DFT results

rVV10 run on C22H18O2 (P-1), at 1 GPa (remark: doubtful) finished: hole mass (harmonic mean over directions) = 3.372 m_e
HSE06@PBE run on CaO2Zn (Pmmn) finished: calculated smallest direct gap = 4.655 eV
MACE-MPA-0 (machine-learned potential) run on MnCoZn4 (Immm) finished: shear modulus (Hill average) = 52.23 GPa, Young's modulus (Hill average) = 135.4 GPa, Poisson's ratio (Hill average) = 0.297, longitudinal speed of sound in a polycrystal = 4.842 km/s, transverse speed of sound in a polycrystal = 2.604 km/s, elastic Debye temperature = 363.6 K
PBEsol run on MoO6TaTi (P-31c), +3% uniaxial strain along [11-20], other dimensions held finished: magnetic moment = 0.3 μB per atom